First-principles data

crystal, space group, case, theory, computed smallest direct gap [eV], experiment
ferroelectric LiTaO3, -, at 5 GPa, optPBE-vdW, 3.874, LiTaO3 (R3c) at ambient pressure: smallest direct gap 4.9 eV (298 K)
Cd1 Pb1 S2, R-3m, -, LDA, 1.003, -
Te1 Zn1, P-3m1, -, DD-RSH-CAM, 2.002, "Te1 Zn1 (zincblende, F-43m): band gap 2.28 eV (300 K)"
Cl1 O4 Rb1, I-42m, on the lattice of KO4Cl, LDA, 6.053, -
Ga1 S1 Se1 Tl1, C2/m, -, MS2, 1.059, -
Au1 H2 Li1, R-3m, -1.5% uniaxial strain along [0001], optB88-vdW, 0.870, -
delafossite AgAlO2, R-3m, -, vdW-DF, 2.545, -
Cs2 O2 Pd1, Cmc2_1, -, r²SCAN0, 3.531, -